Simulation summary

Crystal, Symmetry, Functional, Result, measured
LaRhSbO6, P312, r2SCAN meta-GGA, shear modulus 54 GPa; Young's modulus 144 GPa, -
spinel tin(IV) nitride, Fd-3m, r2SCAN meta-GGA, density 7.42 g/cm³; energy above competing phases 89 meV/atom; cohesive energy 4.05 eV/atom, "density 7.42 g/cm³ (γ, spinel)"